DFT results

Q: What does DFT (PBE) give for the (010) ordered Ba0.2Sr0.8O surface (Immm, #71) (7.8 Å thick layer)?
A: The E_vac − E_CBM is 1.1 eV.